DFT results

When Rh migration by the vacancy mechanism in VN in P-6m2 (on V's site, paired with a vacancy of V) is calculated with optB86b-vdW on r2SCAN geometries (remark: not checked against measurements), the solute-vacancy binding energy (positive if they attract) is 0.71 eV. When an O atom (in C10H26MoN3O; bonded to H and Mo; accepting 2 H bonds from O, donating an H bond to O) of the adsorbed product of the step O-Mo(NtBu)2(NMe2)* + H2O → O-Mo(NtBu)(NHtBu)(NMe2)(OH)* (earlier: Mo(NtBu)2(NMe2)2 binds at O-H and loses NMe2 as HNMe2) on (101) surface of α-cristobalite SiO2 with a single-silanol density of 4.9 nm⁻² (coverage 0.61 per nm²) is calculated with r2SCAN ΔSCF on r2SCAN+rVV10 geometries (remark: not checked against measurements; the product may have lower forms), the core-level O 1s binding-energy shift (relative to O bonded to 2 H in gaseous H2O) is -3.47 eV, the initial-state part of the O 1s shift (relative to O bonded to 2 H in gaseous H2O) is -0.29 eV and the final-state (screening) part of the O 1s shift (relative to O bonded to 2 H in gaseous H2O) is -3.18 eV.